Computed values

| Crystal | Space group | System | Method | Remark | Result |
|---|---|---|---|---|---|
| bixbyite indium oxide | Ia-3 | Li_In, C2-symmetric In site, q = +1, 1 unpaired electron(s), no free-carrier scattering, 1×10²⁰ cm⁻³ | HSE06 (partly with r²SCAN force constants) + T-matrix and Boltzmann transport | the same calculation in r2SCAN missed its lab check on dopants that give free carriers; leaves out scattering by the defect's spin or reorientation; rough, as an atom is too loosely held to be harmonic | average defect scattering rate of 0.5 THz phonons from mass contrast alone 0.013 ns⁻¹; average defect scattering rate of 1 THz phonons from mass contrast alone 0.18 ns⁻¹; average defect scattering rate of 1.5 THz phonons from mass contrast alone 0.85 ns⁻¹; average defect scattering rate of 2 THz phonons from mass contrast alone 2.4 ns⁻¹; average defect scattering rate of 3 THz phonons from mass contrast alone 11 ns⁻¹; average defect scattering rate of 4 THz phonons from mass contrast alone 35 ns⁻¹ |
| β-gallium oxide | - | vanadium atom occupying a Ga lattice site, q = +2 defects on Ga(oct) sites at 1E20/cm³, excl. free-carrier scattering | r²SCAN + T-matrix and Boltzmann transport | this method missed its lab check on dopants that give free carriers; the change in the bonds probably reaches beyond the atoms calculated; the longest shear waves are probably too slow | average defect scattering rate of 1 THz phonons from mass contrast alone 0.0057 ns⁻¹ |
| zincite (zinc oxide) | - | Cr_Zn, 1 × 10^20 defects per cm^3, each with charge +2 and 2 unpaired electrons, no phonon scattering by free carriers | HSE06 (partly with r²SCAN force constants) + T-matrix and Boltzmann transport | the same calculation in r2SCAN missed its lab check on dopants that give free carriers; leaves out scattering by the defect's spin or reorientation | average defect scattering rate of 1.5 THz phonons from mass contrast alone 0.034 ns⁻¹; average defect scattering rate of 2 THz phonons from mass contrast alone 0.12 ns⁻¹; average defect scattering rate of 3 THz phonons from mass contrast alone 1.4 ns⁻¹; average defect scattering rate of 4 THz phonons from mass contrast alone 3.5 ns⁻¹ |
| ZnInGaO4 (indium gallium zinc oxide) | R3m | B_In, ordered host, q = 0, B relaxes off-site to an interstitial-like position next to a vacancy, n_def = 1 × 10²⁰ cm⁻³ | r²SCAN + T-matrix and Boltzmann transport | this method missed its lab check; the real, disordered material conducts heat much less well | average defect scattering rate of 1 THz phonons from mass contrast alone 0.19 ns⁻¹ |
| 4H-silicon carbide | P6_3mc | K_Si, 4H structure, k site of the Si sublattice, defect charge +1, 2 unpaired spins, 1E20 defects/cm3, scattering by free electrons and holes omitted | r²SCAN + T-matrix and Boltzmann transport | this method missed its lab check on dopants that give free carriers; leaves out scattering by the defect's spin or reorientation | average defect scattering rate of 2 THz phonons from mass contrast alone 0.011 ns⁻¹; average defect scattering rate of 3 THz phonons from mass contrast alone 0.062 ns⁻¹; average defect scattering rate of 4 THz phonons from mass contrast alone 0.22 ns⁻¹; average defect scattering rate of 6 THz phonons from mass contrast alone 1.7 ns⁻¹; average defect scattering rate of 8 THz phonons from mass contrast alone 14 ns⁻¹; average defect scattering rate of 12 THz phonons from mass contrast alone 18 ns⁻¹ |